PbB$_2$ZrO$_6$ (R$\bar{3}$), substitutional bismuth impurity at the lead site, 1 out of 7 / DFT-r2SCAN / lattice constant a: 5.064 Å / lattice constant c: 16.84 Å / mean dopant-site bond length (CN = 6): 2.606 Å / relative change in volume per atom: 0.411 %
CaLaCo$_4$As$_4$ (P4/mmm) / DFT-r2SCAN (remark: doubtful) / C44: 64.90 GPa / Hill-averaged Poisson ratio: 0.268 / longitudinal sound speed in the polycrystalline material: 4.849 km s⁻¹ / v$_t$ (polycrystal): 2.729 km s⁻¹ / θ$_D$ from elastic constants: 353.2 K
Hf$_3$Rh$_2$CuGaAl$_2$ (Cm) / WC / electronic density of states near the Fermi level (within about 0.4 eV): 0.383 states/eV per atom
Au$_3$Ge$_2$ (P$\bar{1}$), (010) surface, slab thickness = 10.5 Å / DFT-r2SCAN / E$_{vac}$ − E$_F$: 4.66 eV
CaSeO$_4$ (Cmce), substitutional fluorine impurity at the oxygen site (site 1 of 3), 1 out of 16 / DFT-HSE06 / ΔE$_{sub}$: -0.47 eV
K$_2$UO$_4$ (I4/mmm), substitutional vanadium impurity at the uranium site, 20% V doping / DFT-PBEsol / lattice constant a: 4.381 Å / lattice constant c: 12.84 Å / mean dopant-site bond length (CN = 6): 2.142 Å / relative change in volume per atom: 0.372 %
cubic SnO$_2$ (Pa$\bar{3}$), substitutional molybdenum impurity at the tin site, 25% Mo doping / DD-RSH-CAM (remark: doubtful) / theoretical largest eigenvalue gap in the neighborhood of the Fermi level: 2.690 eV / theoretical occupied-unoccupied gap: 2.690 eV [observed: undoped SnO2 (rutile, P42/mnm): band gap = 3.6 eV (single crystal)]
beta-RbCrCl$_3$ (C2/m), (110) surface, slab thickness = 12.0 Å / r²SCAN+rVV10 (remark: not the ground state) / ionisation energy: 3.91 eV
HfSnTaSe$_6$ (R3) / r²SCAN+D3(BJ) / formation enthalpy: -0.93 eV/atom
Sc$_2$Ti$_2$Sn$_2$O (I4/mmm), substitutional nitrogen impurity at the oxygen site, 1 out of 5 / DFT-r2SCAN / lattice constant a: 4.157 Å / lattice constant c: 14.89 Å / mean dopant-site bond length (CN = 4): 2.057 Å / relative change in volume per atom: 0.070 %
Sc$_2$ZrAl$_6$ (P6/mmm), substitutional tantalum impurity at the zirconium site, 1 out of 6 / DFT-HSE06 / electronic density of states near the Fermi level (within about 0.4 eV): 0.307 states/eV per atom
YAg2Al2 (P4/nmm) / DFT (LDA) / electronic density of states near the Fermi level (within about 0.2 eV): 0.533 states/eV per atom
CdTiO$_3$ (Pmc2$_1$), neutral titanium vacancy, pure-element reservoirs, 40-atom supercell / DFT-r2SCAN / ΔE$_f$: 15.94 eV
Co4ZnGa3 (R-3m), (11-20) surface, 10.0 Å film / DFT-HSE06 / theoretical band-gap energy: 0.00 eV
CoNiSi (Pnma), (110) surface, slab thickness = 4.4 Å / DFT-r2SCAN / average distance from each atom to its closest neighbor: 2.261 Å / slab thickness between the outermost nuclei: 3.573 Å / smallest interatomic separation: 2.193 Å
Ti$_2$TaNi$_2$Al$_5$ (P4/mbm), neutral aluminum vacancy (next to 4 Al, 4 Ni and 4 Ti), periodic cell with 40 atoms / DFT-r2SCAN / electronic density of states near the Fermi level (within about 0.4 eV): 0.575 states/eV per atom